Computed values

Heusler GdCu2In by r²SCAN -> ε″ (interband, 0.5 eV) 28, ε″ (interband, 0.75 eV) 31, ε″ (interband, 1 eV) 28, ε″ (interband, 1.25 eV) 22, ε″ (interband, 1.5 eV) 22, ε″ (interband, 2 eV) 21
Y3Mg3IrCuGa (P-6) by r²SCAN -> real relative permittivity (n² − k²) at 633 nm -3.8, absorptive part ε2 of the complex permittivity for 633 nm light 22